Calculated properties

Calculations on a (100) slab of BaPt$_{2}$Zn$_{2}$ [I4/mmm] (10.8 Å film) with HSE12s yield a calculated E$_{g}$ of 0.0 eV.
Calculations on a (10$\bar{1}$0) slab of GdNiAl [P$\bar{6}$2m] (11.8 Å film) with HISS yield a calculated E$_{g}$ of 0.0 eV.
With HSE06, we obtain for Sr$_{2}$IrGa$_{2}$ [C2/m] a calculated E$_{g}$ of 0.0 eV.
Calculations on a (100) slab of RhAsP [P2$_{1}$] (16.2 Å film) with HSE12 yield a calculated E$_{g}$ of 0.4 eV.
With HSE12, we obtain for a (11$\bar{2}$0) slab of KTe (dipotassium ditelluride) [P6$_{3}$/mmc] (11.1 Å film) a calculated E$_{g}$ of 1.9 eV.
With HSE06, we obtain for a (110) slab of Nb$_{8}$Ni [I4/mmm] (13.5 Å film) a calculated E$_{g}$ of 0.0 eV.
With PBEsol, we obtain for a slab cut parallel to the (0001) plane of NbCo$_{3}$ (about 14 Å thick) a calculated E$_{g}$ of 0.0 eV.
With HSE06, we obtain for Fe$_{5}$Co$_{2}$Ni$_{5}$ [C2/m] a calculated E$_{g}$ of 0.0 eV.
With PBEsol, we obtain for the (101) surface of Sr2PdGa10 [I4/mmm] (12.9 Å film) a calculated E$_{g}$ of 0.0 eV.
Calculations on a (010) slab of AgTeSe$_{4}$ [P2/c] (7.9 Å film) with optPBE-vdW yield a calculated E$_{g}$ of 0.0 eV.
With r2SCAN+rVV10, we obtain for Mo3Se4Te2 [Cm] a calculated E$_{g}$ of 0.9 eV.
Calculations on Ti$_{4}$RhCo [P4/mmm] with PBEsol yield a calculated E$_{g}$ of 0.0 eV.
Calculations on Mg$_{2}$Zn$_{3}$S$_{3}$O$_{2}$ [P1] with PBEsol yield a calculated E$_{g}$ of 1.8 eV.
Calculations on TaSnS$_{4}$ [P2$_{1}$/m] with rev-vdW-DF2 yield a calculated E$_{g}$ of 0.0 eV.
Calculations on the (100) surface of Au5Ag2 [C2/c] (12.8 Å film) with PBEsol yield a calculated E$_{g}$ of 0.0 eV.
As measured, bulk ZrO2 (phase not stated) has a band gap of 5.8 eV (indirect). With HSE06@PBE, we obtain for a (110) slab of anatase-type zirconium oxide [I4$_{1}$/amd] (5.7 Å film) a calculated E$_{g}$ of 5.8 eV.